Simulation summary

According to HSE06, O substituting for S in an isolated 2H-MoS₂ monolayer biaxially compressed by 2% has a thermodynamically stable charge state with the Fermi level at mid-gap of 0.00 e and a single stable charge state of 0.00 e. At the dielectric-dependent range-separated hybrid r²SCAN level, free-standing ML 2H-WSe₂ containing a same-plane V_SeV_Se divacancy shows a thermodynamically stable charge state with the Fermi level at mid-gap of 0.00 e, a stable charge state, max. of 0.00 e and a lowest thermodynamically stable charge state of -1 e.